First-principles data

zinc carbodiimide (space group #36), temperature: 300 by Boltzmann equation in PET-MAD (on a structure that the potential relaxed and DFT didn't) -> MFP below which phonons contribute 50% of κ_lat at room temperature (ML potential, BTE) 27.1 nm
uranic oxide (space group #164), temperature: 300 by Boltzmann equation in PET-OMat, on a structure that the potential relaxed and DFT didn't -> MFP below which phonons contribute 50% of κ_lat at room temperature (ML potential, BTE) 14.8 nm
RhSbTe (space group #198), temperature: 300, grain: 50 by Boltzmann equation in PET-MAD (on a structure that the potential relaxed and DFT didn't) -> MFP below which phonons contribute 50% of κ_lat at room temperature (ML potential, BTE) 91.7 nm, orientationally averaged lattice thermal conductivity κ_lat with grain-boundary scattering (d = 50 nm, T = 300 K, ML potential, BTE) 6.7 W m⁻¹ K⁻¹
NaCuCo₂O₄ (space group #164), temperature: 300 by Boltzmann equation in PET-MAD (on a structure that the potential relaxed and DFT didn't) -> MFP below which phonons contribute 50% of κ_lat at room temperature (ML potential, BTE) 65.0 nm
CoAuO2 (space group P63/mmc), temperature: 300 by Boltzmann equation in PET-OMat (on a structure that the potential relaxed and DFT didn't) -> MFP below which phonons contribute 50% of κ_lat at room temperature (ML potential, BTE) 78.5 nm
LaZnSbO (space group #129), temperature: 300 by Boltzmann equation in PET-MAD (on a structure that the potential relaxed and DFT didn't) -> MFP below which phonons contribute 50% of κ_lat at room temperature (ML potential, BTE) 11.7 nm
ScSiAsS₂ (space group #31), temperature: 300 by Boltzmann equation in PET-OMAD (on a structure that the potential relaxed and DFT didn't) -> MFP below which phonons contribute 50% of κ_lat at room temperature (ML potential, BTE) 47.5 nm
SrNiF6 (space group R-3), temperature: 300 by Boltzmann equation in PET-OMat (on a structure that the potential relaxed and DFT didn't) -> MFP below which phonons contribute 50% of κ_lat at room temperature (ML potential, BTE) 2.9 nm
hexagonal La2O3 (space group P-3m1), temperature: 300 by Boltzmann equation in PET-MAD (on a structure that the potential relaxed and DFT didn't) -> MFP below which phonons contribute 50% of κ_lat at room temperature (ML potential, BTE) 6.5 nm
chalcopyrite CdGeAs2 (space group I-42d), temperature: 300, grain: 50 by Boltzmann equation in PET-MAD (on a structure that the potential relaxed and DFT didn't) -> MFP below which phonons contribute 50% of κ_lat at room temperature (ML potential, BTE) 224.8 nm, orientationally averaged lattice thermal conductivity κ_lat with grain-boundary scattering (d = 50 nm, T = 300 K, ML potential, BTE) 2.6 W m⁻¹ K⁻¹
SrSc₂ZrS₆ (space group #162), temperature: 300 by Boltzmann equation in PET-OMAD (on a structure that the potential relaxed and DFT didn't) -> MFP below which phonons contribute 50% of κ_lat at room temperature (ML potential, BTE) 23.4 nm
MgHfN₂ (space group #141), temperature: 300 by Boltzmann equation in PET-MAD (on a structure that the potential relaxed and DFT didn't) -> MFP below which phonons contribute 50% of κ_lat at room temperature (ML potential, BTE) 156.1 nm
LaBiZrO₆ (space group #149), temperature: 300 by Boltzmann equation in PET-MAD (on a structure that the potential relaxed and DFT didn't) -> MFP below which phonons contribute 50% of κ_lat at room temperature (ML potential, BTE) 26.6 nm
KNa3S4 (space group P-3m1), temperature: 300 by Boltzmann equation in PET-MAD (on a structure that the potential relaxed and DFT didn't) -> MFP below which phonons contribute 50% of κ_lat at room temperature (ML potential, BTE) 7.1 nm
FePS (space group #14), temperature: 300, grain: 50 by Boltzmann equation in PET-MAD (on a structure that the potential relaxed and DFT didn't) -> MFP below which phonons contribute 50% of κ_lat at room temperature (ML potential, BTE) 80.3 nm, orientationally averaged lattice thermal conductivity κ_lat with grain-boundary scattering (d = 50 nm, T = 300 K, ML potential, BTE) 25.9 W m⁻¹ K⁻¹
Ti₂Ru₃As₂ (space group #160), temperature: 300 by Boltzmann equation in PET-MAD (on a structure that the potential relaxed and DFT didn't) -> MFP below which phonons contribute 50% of κ_lat at room temperature (ML potential, BTE) 24.4 nm